DFT results

Calculations on the gas-phase reaction TiCp2I2 → TiCp2I + I with PBE0-D3(BJ) yield a length of the Ti-I bond to the dissociating ligand before dissociation of 2.738 Å, a total Mayer-Wiberg bond order to the leaving ligand of 0.81, a relaxed stretching force constant of the bond being broken of 90 N/m, a net Bader charge on the leaving group in the reactant of -0.54 e and a vertical electronic dissociation energy (unrelaxed fragments) of 250 kJ/mol.